DFT results

Si, (Sb_Si–C_i) defect complex, charge +2, spin 1/2, about Cs symmetry, nucleus: Si with 4 Si at 2.34 to 2.36 Å, 3.25 Å from the atom with the most spin, mean of 2 alike by PBEsol on HSE06 geometries (remark: another electronic state than HSE06's) => net spin on the atom (in its Voronoi cell) 0.019 electrons